First-principles data

At the r2SCAN on r2SCAN+rVV10 geometries level, a Cl atom (bonded to Si of the surface) of reacted PCl3 (split into Cl2P (on Si) and Cl (on Si)) on Si(100)-(2×1), with one H on each dimer atom (coverage 0.85 per nm²) (remark: other products may be lower) shows a Bader charge on Cl in the ground state of -0.76 e, a final-state Bader charge of Cl, including the core-hole charge of -0.02 e and an adsorbate's uptake of Bader electrons in response to core ionisation (overstates the charge transfer) of 0.19.
According to r2SCAN on r2SCAN+rVV10 geometries, a Cl atom (bonded to Si) of intact adsorbed SiH3Cl on bare NiAl(110) surface (at a coverage of 1.08/nm²) (remark: partly dissociated, with a bond stretched by over 18%; at best metastable, as a reacted form is lower) has a Bader charge on Cl in the ground state of -0.77 e, a final-state Bader charge of Cl, including the core-hole charge of -0.08 e and an adsorbate's uptake of Bader electrons in response to core ionisation (overstates the charge transfer) of 0.67.
According to r2SCAN on r2SCAN+rVV10 geometries, a Cl atom (bonded to Al) of intact adsorbed AlCl3 on bare β-Si3N4(0001) (coverage 0.67 per nm²) (remark: the surface is metastable, as it has a lower form; at best metastable, as a reacted form is lower) has a Bader charge on Cl in the ground state of -0.79 e, a final-state Bader charge of Cl, including the core-hole charge of 0.04 e and an adsorbate's uptake of Bader electrons in response to core ionisation (overstates the charge transfer) of 0.15.
At the r2SCAN on r2SCAN+rVV10 geometries level, a Cl atom (bonded to Si; one of 5 alike) of intact adsorbed Si2Cl6 on bare (010) surface of NiSi (space group Pnma, b < a and b < c) (at a coverage of 0.89/nm²) (remark: the thin slab distorts; the surface is metastable, as it has a lower form; at best metastable, as a reacted form is lower; a charge-transfer final state, so the main line may lie higher) shows a final-state Bader charge of Cl, including the core-hole charge of -0.10 e and an adsorbate's uptake of Bader electrons in response to core ionisation (overstates the charge transfer) of 0.70.
At the r2SCAN on r2SCAN+rVV10 geometries level, a Cl atom (in Cl2MoO; bonded to Mo) of the adsorbed product of the step MoO2Cl2 → MoOCl2* + O* on bare Ru(0001) (coverage 0.99 per nm²) (remark: the product may have lower forms) shows a Bader charge on Cl in the ground state of -0.53 e, a final-state Bader charge of Cl, including the core-hole charge of 0.02 e and an adsorbate's uptake of Bader electrons in response to core ionisation (overstates the charge transfer) of 0.78.
At the r2SCAN on r2SCAN+rVV10 geometries level, a Cl atom (bonded to 3 Ir of the surface) of reacted GeCl4 (split into Cl3Ge (on Ir) and Cl (on Ir)) on adsorbate-free Ir (111) facet (at a coverage of 0.98/nm²) (remark: other products may be lower) shows a Bader charge on Cl in the ground state of -0.36 e, a final-state Bader charge of Cl, including the core-hole charge of 0.01 e and an adsorbate's uptake of Bader electrons in response to core ionisation (overstates the charge transfer) of 0.67.
According to r2SCAN on r2SCAN+rVV10 geometries, a Cl atom (bonded to Al, and to Al of the surface) of intact adsorbed AlMe2Cl on clean a-Al2O3 slab (at a coverage of 0.90/nm²) (remark: one small patch, and a learned potential made the glass; at best metastable, as a reacted form is lower) has a Bader charge on Cl in the ground state of -0.84 e, a final-state Bader charge of Cl, including the core-hole charge of -0.02 e and an adsorbate's uptake of Bader electrons in response to core ionisation (overstates the charge transfer) of 0.12.
According to r2SCAN on r2SCAN+rVV10 geometries, a Cl atom (no bond to the surface; accepting 3 H bonds from O) of reacted HfCl4 (split into Cl3Hf (on O) and Cl (with no bond to the surface)) on (0001) face of AlN with three quarters of its outermost aluminum atoms bound to OH and the remainder to H2O (at a coverage of 1.00/nm²) (remark: the slab has an unscreened polarization field; the surface is metastable, as it has a lower form; other products may be lower) has a Bader charge on Cl in the ground state of -0.69 e, a final-state Bader charge of Cl, including the core-hole charge of 0.06 e and an adsorbate's uptake of Bader electrons in response to core ionisation (overstates the charge transfer) of 0.22.
At the r2SCAN on r2SCAN+rVV10 geometries level, a Cl atom (bonded to Hf, and to Mo of the surface; one of 3 alike) of intact adsorbed HfCl4 on adsorbate-free Mo (110) facet (at a coverage of 0.89/nm²) shows a Bader charge on Cl in the ground state of -0.68 e, a final-state Bader charge of Cl, including the core-hole charge of -0.07 e, an adsorbate's uptake of Bader electrons in response to core ionisation (overstates the charge transfer) of 0.63 and a highest minus lowest initial-state Cl 2p3/2 core-level shift (CLS) among like atoms of 0.26 eV.
At the r2SCAN on r2SCAN+rVV10 geometries level, a Cl atom (in ClMoO2; bonded to Mo, and to Hf of the surface) of reacted MoO2Cl2 (split into ClMoO2 (on Hf and O) and Cl (on Hf)) on clean m-HfO2(001) (at a coverage of 0.95/nm²) (remark: the surface is metastable, as it has a lower form; other products may be lower) shows a Bader charge on Cl in the ground state of -0.62 e, a final-state Bader charge of Cl, including the core-hole charge of 0.05 e and an adsorbate's uptake of Bader electrons in response to core ionisation (overstates the charge transfer) of 0.27.
At the r2SCAN on r2SCAN+rVV10 geometries level, a Cl atom (bonded to Al; one of 3 alike) of intact adsorbed AlCl3 on SiO2(101) (α-cristobalite, 4.9 Si–CH3 nm⁻²) (at a coverage of 0.61/nm²) shows a Bader charge on Cl in the ground state of -0.80 e, a final-state Bader charge of Cl, including the core-hole charge of 0.02 e, an adsorbate's uptake of Bader electrons in response to core ionisation (overstates the charge transfer) of 0.10 and a highest minus lowest initial-state Cl 2p3/2 core-level shift (CLS) among like atoms of 0.12 eV.
According to r2SCAN on r2SCAN+rVV10 geometries, a Cl atom (in Cl3MoO; bonded to Mo) of reacted MoOCl4 (split into Cl3MoO (on Cu) and Cl (on Cu)) on adsorbate-free Cu (111) facet (at a coverage of 1.14/nm²) (remark: other products may be lower; a charge-transfer final state, so the main line may lie higher) has a final-state Bader charge of Cl, including the core-hole charge of 0.03 e and an adsorbate's uptake of Bader electrons in response to core ionisation (overstates the charge transfer) of 0.85.